Simulation summary

According to r²SCAN, the neutral Al vacancy (VAl) (site 3 of 3) in In4Al3P5Sb2 (space group Cm) (42-atom cell, from the pure elements) (remark: doubtful) has a defect formation energy of 3.47 eV.

At the r²SCAN level, a neutral interstitial He atom (He_i) in CsCr5S8 (space group C2/m) (28-atom cell, from the pure elements) (remark: not the ground state) shows a defect formation energy of 0.64 eV.

At the r²SCAN+SOC level, the neutral La vacancy (VLa) (6-fold site) in La3CuN3 (space group P4/mmm) (28-atom cell, from the pure elements) shows a defect formation energy of 4.95 eV.

According to LDA, the neutral Sn vacancy (VSn) in U3Au3Sn4 (space group I-43d) (40-atom cell, from the pure elements) (remark: not the ground state) has a defect formation energy of 2.50 eV.

At the HSE level, a neutral Rh vacancy in Mo2IrRh (space group Pmm2) (32-atom cell, from the pure elements) (remark: doubtful: it includes the strain energy of another functional's geometry) shows a defect formation energy of 3.76 eV.

According to PBEsol+D3(BJ), a neutral As interstitial in In2AlPAs2 (space group P1) (24-atom cell, from the pure elements) (remark: doubtful: it includes the strain energy of another functional's geometry) has a defect formation energy of 2.78 eV.

According to HSE, a neutral B-on-Ga antisite (BGa) in GaAlBP3 (space group P3m1) (54-atom cell, from the pure elements) has a defect formation energy of 0.38 eV.

At the r²SCAN level, the neutral Si vacancy (VSi) (site 3 of 11) in Ge4Si11C (space group Cm) (32-atom cell, from the pure elements) (remark: doubtful: it includes the strain energy of another functional's geometry) shows a defect formation energy of 1.92 eV.

According to HSE, a neutral Sn vacancy (site 2 of 4) in Sn4Ge2STe5 (space group P3m1) (36-atom cell, from the pure elements) (remark: doubtful: it includes the strain energy of another functional's geometry) has a defect formation energy of 0.95 eV.

According to PET-OMat-S (machine-learned potential), a neutral C interstitial in Mg6ZnGa (space group C2/m) (32-atom cell, from the pure elements) has a defect formation energy of 0.81 eV.

According to r²SCAN, the neutral Sb vacancy (VSb) in In4P3Sb (space group R3m) (32-atom cell, from the pure elements) (remark: doubtful) has a defect formation energy of 1.79 eV.

According to PET-OMat-S (machine-learned potential), the neutral La vacancy (VLa) (next to 1 Ag, 4 Al and 9 La) in La4AgAl (space group P4/mmm) (24-atom cell, from the pure elements) has a defect formation energy of 0.91 eV.